At the HSE06 level, the (Zr_Al–V_Al) defect complex in aluminum nitride (charge +1, spin 3/2, about Cs symmetry, nucleus: Al with 4 N at 1.85 to 1.89 Å, 3.83 Å from the atom with the most spin, mean of 2 alike) (remark: the ground state is unsure) shows a ²⁷Al quadrupolar coupling constant of -6.07 MHz, an asymmetry parameter η of 0.38, a Voronoi atomic spin population ρ of 0.000 electrons, an atomic s spin population ρs (PAW sphere) of -0.003 electrons, an atomic p spin population ρp (PAW sphere) of -0.004 electrons and a d-projected spin magnetization within the atom's PAW sphere of 0.004 electrons. At the r²SCAN on HSE06 geometries level, Al on C's site next to Mg on C's site in C [Fd-3m] (charge +1, spin 1, about C3v symmetry, nucleus: Al with 9 C at 1.78 to 2.11 Å and 1 Mg at 2.12 Å, part of the defect, 3.63 Å from the atom with the most spin) shows a ²⁷Al quadrupolar coupling constant of 10.4 MHz and a Voronoi atomic spin population ρ of 0.002 electrons. At the HSE06 level, the (Y_Al–V_O) defect complex in α-aluminum oxide [R3̄c] (charge -1, spin 1/2, about C1 symmetry, nucleus: Al with 5 O at 1.82 to 2.05 Å, 2.7 Å from the atom with the most spin) shows a ²⁷Al quadrupolar coupling constant of -10.6 MHz, an asymmetry parameter η of 0.21, a Voronoi atomic spin population ρ of 0.222 electrons, an atomic s spin population ρs (PAW sphere) of 0.049 electrons, an atomic p spin population ρp (PAW sphere) of 0.053 electrons and a d-projected spin magnetization within the atom's PAW sphere of 0.015 electrons. According to r²SCAN on HSE06 geometries, the (Al_Zr–N_O) defect complex in ordered Hf₀.₅Zr₀.₅O₂ [Pc] (polar orthorhombic phase, Hf and Zr in alternate (001) planes, charge +1, spin 1/2, on the O site with 1 Hf and 2 Zr at a mean 2.11 Å, about C1 symmetry, nucleus: Al with 4 O at 1.81 to 2.01 Å and 1 N at 1.93 Å, part of the defect, 1.93 Å from the atom with the most spin) has a ²⁷Al quadrupolar coupling constant of -9.45 MHz and a Voronoi atomic spin population ρ of -0.006 electrons. At the DD-PBE0 on HSE06 geometries level, the (Al_Sn–Al_Sn) defect complex in rutile stannic oxide [P4₂/mnm] (charge -1, spin 1/2, about Cs symmetry, nucleus: Al with 6 O at 1.87 to 2.16 Å, part of the defect, 2.16 Å from the atom with the most spin) shows a ²⁷Al quadrupolar coupling constant of -3.91 MHz and a Voronoi atomic spin population ρ of -0.007 electrons. According to HSE06, the (Al_Si–B_C) defect complex in 3C-silicon carbide [F4̄3m] (3C polytype, charge -1, spin 1/2, about C3v symmetry, nucleus: Al with 3 C at 1.96 Å and 1 B at 2.13 Å, part of the defect, 2.13 Å from the atom with the most spin) has a ²⁷Al quadrupolar coupling constant of 11.2 MHz, an asymmetry parameter η of 0.00, a Voronoi atomic spin population ρ of 0.150 electrons, an atomic s spin population ρs (PAW sphere) of 0.010 electrons, an atomic p spin population ρp (PAW sphere) of 0.070 electrons and a d-projected spin magnetization within the atom's PAW sphere of 0.015 electrons. According to r²SCAN on HSE06 geometries, the (Al_Ga–Mg_Ga) defect complex in gallium(III) nitride (charge 0, spin 1/2, about C1 symmetry, nucleus: Al with 4 N at 1.85 to 1.91 Å, part of the defect, 3.8 Å from the atom with the most spin) (remark: may not be the lowest state of this charge; not fully relaxed; the cell is far too small for this state) has a ²⁷Al quadrupolar coupling constant of -3.65 MHz and a Voronoi atomic spin population ρ of 0.000 electrons. According to HSE06, Al on B's site in h-BN [P63/mmc] (at the measured lattice, charge -1, spin 1/2, about Cs symmetry, nucleus: Al with 3 N at 1.78 to 1.79 Å, part of the defect, 2.42 Å from the atom with the most spin) (remark: this charge is never the stable one) has a ²⁷Al quadrupolar coupling constant of 9.55 MHz, an asymmetry parameter η of 0.25, a Voronoi atomic spin population ρ of 0.242 electrons, an atomic s spin population ρs (PAW sphere) of 0.042 electrons, an atomic p spin population ρp (PAW sphere) of 0.069 electrons and a d-projected spin magnetization within the atom's PAW sphere of 0.014 electrons.